Calculations on an O vacancy (charge 0; 4.2 Å into the amorphous Al2O3 from the interface; nearest its centre are Al at 1.5 Å, Al at 1.7 Å and Al at 2.3 Å) in a stack of amorphous Al2O3 on amorphous In3GaZn2O8 with PBEsol on HSE06 geometries (remark: atoms' shifts narrowly missed their lab check; one small model of the interface) yield a defect-induced Al 2p BE shift in the initial-state approximation (one atom, 1.5 Å from the defect center) of 0.08 eV, a defect-induced Al 2p BE shift in the initial-state approximation (one atom, 1.7 Å from the defect center) of 0.27 eV, a defect-induced Al 2p BE shift in the initial-state approximation (one atom, 2.3 Å from the defect center) of -0.08 eV, a defect-induced O 1s BE shift in the initial-state approximation (one atom, 2.3 Å from the defect center) of 0.23 eV, an initial-state contribution to the defect-induced O 1s binding-energy shift ΔEB of an individual atom 2.6 Å from the defect center (algebraically 3rd highest of 3 distinct shifts at that distance) of -0.64 eV and a defect-induced initial-state O 1s binding-energy shift for one atom 2.6 Å from the defect center (2nd highest value among 3 site types at that distance) of 0.13 eV.